Task: estimate the TASK on r2SCAN geometries result for InAs (F-43m) with Ge on 3.12% of the As sites (5.6×10²⁰ cm⁻³) (periodic array of neutral dopants, at the undoped r2SCAN+rVV10 lattice, no spin-orbit coupling) (remark: the same calculation in HSE06 missed its lab check).
Answer: calculated change in the band gap on doping (between the host-like band edges) -0.040 eV